Task: estimate the DFT-r2SCAN result for TlCuPS3 (P21/c).
Answer: electric field gradient V_zz at P -0.45 ×10²¹ V/m² and quadrupole asymmetry parameter for phosphorus 0.70

Task: estimate the DFT-r2SCAN result for Sc4Ni2PdAg intermetallic (R-3m, #166).
Answer: electric field gradient V_zz at Ni -0.04 ×10²¹ V/m², electric field gradient V_zz at Pd 0.91 ×10²¹ V/m², quadrupole asymmetry parameter for palladium 0.00, absolute value of eQV_zz/h at the palladium nucleus 14.6 MHz, position of the highest-frequency peak in the palladium NQR spectrum 4.37 MHz and electric field gradient V_zz at Ag -0.60 ×10²¹ V/m²

Task: estimate the DFT-r2SCAN result for the barium gadolinium boride BaGdB12 (P4/mmm, #123).
Answer: net magnetization 0.00 μ_B/atom

Q: What does DFT-r2SCAN give for VAl8 intermetallic (I4/mmm, #139)?
A: The shortest V–Al bond length is 2.75 Å and the shortest Al–Al distance is 2.76 Å.

Task: estimate the DFT-r2SCAN result for the copper manganese sulfide CuMnS2 (R3m, #160).
Answer: net magnetization 0.00 μ_B/atom

Q: What does DFT-r2SCAN give for MgIrGa intermetallic (I2_12_12_1, #24)?
A: The elastic stiffness C11 is 208 GPa, the elastic stiffness C12 is 65.7 GPa, the elastic stiffness C13 is 104 GPa, the elastic stiffness C22 is 297 GPa, the elastic stiffness C23 is 110 GPa and the elastic stiffness C33 is 198 GPa.

Task: estimate the DFT-r2SCAN result for the palladium lead arsenide Pd3Pb2As (Cmc2_1, #36).
Answer: Bader partial charge averaged over Pd sites -0.29 e, Bader partial charge averaged over Pb sites 0.46 e and Bader partial charge averaged over As sites -0.05 e

Task: estimate the r2SCAN+rVV10 result for the thallium palladium bromide TlPdBr3 (C2/c, #15).
Answer: E(VB) − E(VB−1) 0.26 eV